Computed values

Formula, Space group, Case, Theory, Result
Sc-Hf-Tl-In compound Sc4Hf2TlIn, #123, 1/1 SL, r²SCAN, formation energy -0.2 eV atom⁻¹
HgCdC2N4, #164, 3/3 SL, HSE06, electron effective mass m* 0.98 m0